First-principles data

Task: estimate the DFT (r2SCAN) result for Cs4PtCN2 (P4/mmm) (no spin).
Answer: computed smallest direct gap 1.19 eV

Q: What does hybrid DFT (HSE06) give for KBaAs (P63/mmc)?
A: The computed smallest direct gap is 1.22 eV.